Calculated properties

Crystal; Space group; Method; Result
rhombohedral Sc₂PTe₂; R3̄m; r2SCAN+rVV10; "interband ε2 (0.5 eV) 31; interband ε2 (0.75 eV) 20; interband ε2 (1 eV) 14; interband ε2 (1.25 eV) 14; interband ε2 (1.5 eV) 8.9; interband ε2 (2 eV) 6.1"
monoclinic Hf₄Ni₂SbP; Pm; r²SCAN; "mean Bader basin volume (Hf) 14.9 Å³; mean Bader basin volume (Ni) 17.8 Å³; mean Bader basin volume (Sb) 25.5 Å³; mean Bader basin volume (P) 20.1 Å³"
monoclinic LaGaAl; C2/m; r²SCAN; "unscreened plasma energy of free electrons 2.76 eV; least unscreened plasma energy over polarisations 2.49 eV; lowest plasmon 12.94 eV; sunlight absorbed by an opaque piece 42 %; daylight through a 10 nm film 19 %; width of hyperbolic range 0.00 eV"
monoclinic AuRhTe₄; C2/m; HSE; computed band gap 0.0 eV
triclinic Li₂PbCeBr₈; P1̄; r2SCAN+rVV10; "field gradient Vzz (Li) 0.073 ×10²¹ V/m²; field gradient's asymmetry (Li) 0.68; quadrupole coupling size (Li) 0.071 MHz; highest NQR line (Li) 0.038 MHz; field gradient Vzz (Pb) -16.9 ×10²¹ V/m²; field gradient's asymmetry (Pb) 0.77"
orthorhombic LaIr₂B₂; Fddd; r²SCAN; "interband ε2 (3 eV) 19; interband ε2 (5 eV) 9.8"
tetragonal InBO₂; P4₁; r²SCAN; elastic constant (C16) -2.7 GPa
Mg2Cu2Zn; C2/c; r²SCAN; "width of hyperbolic range 0.00 eV; mean interband ε2 from 800 to 2500 nm 49"
hexagonal La₃IrPd₂Sn₃; P6̄2m; r²SCAN; "absorption of a small sphere in water (400 to 700 nm) 12 μm²/μm³; absorption of a small sphere in water (700 to 1350 nm) 3.5 μm²/μm³"
monoclinic RbAu₂Pb₂; C2/m; r²SCAN; volume 31 Å³/atom
cubic ScNbRu₂; Fm3̄m; r²SCAN; computed band gap 0.0 eV
MgFeO3; R-3; r2SCAN+U; electron mass (in the ab plane) 5.5 m_e